crystal	space group	system	functional	remark	transverse Lorentz-force magnetoresistance Δρ/ρ (mean over three axes, B × MFP = 100 T nm) [%]	transverse Lorentz-force magnetoresistance Δρ/ρ (mean over three axes, B × MFP = 1000 T nm) [%]	three-axis-averaged longitudinal orbital magnetoresistance at Bλ = 100 T·nm [%]	three-axis-averaged longitudinal orbital magnetoresistance at Bλ = 1000 T·nm [%]
barium antimonide (BaSb2)	P2_1/m	DFT-r2SCAN optimised structure, b_0 < a_0 < c_0	LAK + Boltzmann transport with a constant mean free path	not checked against measurements; without dispersion, so weakly bound layers or chains may lie too far apart; its Fermi surface is small, so slight doping could change this greatly	9.1	280	3.8	30